sX-LDA gives CuLaP (space group P63/mmc, No. 194) (remark: doubtful: the average over energy may be far from the value at the Fermi level itself, and can even change the other way) an electronic density of states near the Fermi level (within about 0.2 eV) of 0.668 states/eV per atom. GGA-PBEsol gives Au3Pt (space group C2/m, No. 12) (-2.4% biaxial strain in the (001) plane) an electronic density of states near the Fermi level (within about 0.2 eV) of 0.379 states/eV per atom, an average band velocity magnitude at EF of 8.194 10⁵ m/s, a strain energy Es of 7.121 meV/atom and a half-trace of the in-plane stress tensor (compression negative) of -3.054 GPa. WC predicts that BaLaTe2 (space group P4/mmm, No. 123) has an electronic density of states near the Fermi level (within about 0.2 eV) of 0.507 states/eV per atom and an average band velocity magnitude at EF of 5.350 10⁵ m/s. HSE12s predicts that IrPt2Zn (space group P4/mmm, No. 123) has an electronic density of states near the Fermi level (within about 0.2 eV) of 0.495 states/eV per atom and an average band velocity magnitude at EF of 6.390 10⁵ m/s. HISS predicts that BSi (space group R3m, No. 160) (on the lattice of AlB) has an electronic density of states near the Fermi level (within about 0.2 eV) of 0.221 states/eV per atom and an average band velocity magnitude at EF of 14.05 10⁵ m/s. r2SCAN meta-GGA gives niobium gallium carbide (space group R-3m, No. 166) an electronic density of states near the Fermi level (within about 0.2 eV) of 0.433 states/eV per atom, an average band velocity magnitude at EF of 5.037 10⁵ m/s, a Drude ħω_p (rms average over x, y and z) of 4.955 eV, a free-carrier plasma energy in the ab plane of 4.965 eV, an intraband plasma frequency ωp (E ∥ c) of 4.934 eV and a direction-averaged resistivity scaling figure of merit (ρ0λ) of 11.92 10⁻¹⁶ Ω m². r2SCAN meta-GGA predicts that V3Mo2 (space group R-3m) (at 12 GPa) has an electronic density of states near the Fermi level (within about 0.2 eV) of 0.758 states/eV per atom. r2SCAN meta-GGA predicts that AlAu2BaCa (space group I-4m2, No. 119) (on the lattice of BaCaMgAu2) has an electronic density of states near the Fermi level (within about 0.2 eV) of 0.596 states/eV per atom, a Drude ħω_p (rms average over x, y and z) of 3.632 eV, a free-carrier plasma energy in the ab plane of 3.875 eV, an intraband plasma frequency ωp (E ∥ c) of 3.089 eV, a direction-averaged resistivity scaling figure of merit (ρ0λ) of 19.77 10⁻¹⁶ Ω m² and an in-plane ρ0 × λ (⊥ c) of 16.85 10⁻¹⁶ Ω m². HSE06 hybrid DFT gives Au4HfMg2Zr (space group P4/mmm, No. 123) an electronic density of states near the Fermi level (within about 0.2 eV) of 0.420 states/eV per atom. DFT-LDA predicts that Cs2F6RbW (space group Fm-3m, No. 225) has an electronic density of states near the Fermi level (within about 0.2 eV) of 1.623 states/eV per atom. r2SCAN+rVV10 gives CuO3Ru (space group Pmmm, No. 47) an electronic density of states near the Fermi level (within about 0.2 eV) of 0.525 states/eV per atom. optB88-vdW predicts that AgCu2 (space group P63/mmc, No. 194) has an electronic density of states near the Fermi level (within about 0.2 eV) of 0.289 states/eV per atom. HSE06 hybrid DFT gives Co2MgNNi (space group P4/mmm, No. 123) (remark: doubtful: the cell isn't fully relaxed) an electronic density of states near the Fermi level (within about 0.2 eV) of 0.140 states/eV per atom, a near-EF spin polarization of -47.90 % and a highest spin moment of any atom of 1.631 Bohr magnetons. GGA-PBEsol predicts that AgCuMo6 (space group Pm-3, No. 200) has an electronic density of states near the Fermi level (within about 0.2 eV) of 0.806 states/eV per atom, a polycrystalline shear modulus in the Voigt-Reuss-Hill approximation of 91.76 GPa, a modulus of elasticity (Hill average) of 245.1 GPa, a C11 of 456.2 GPa, a C12 of 144.3 GPa and a C44 of 63.38 GPa. vdW-DF-cx predicts that AgPtSc2 (space group P4/mmm, No. 123) (remark: doubtful) has an electronic density of states near the Fermi level (within about 0.2 eV) of 0.730 states/eV per atom. TASK predicts that As2GeIn2Sn (space group P1, No. 1) has an electronic density of states near the Fermi level (within about 0.2 eV) of 0.122 states/eV per atom.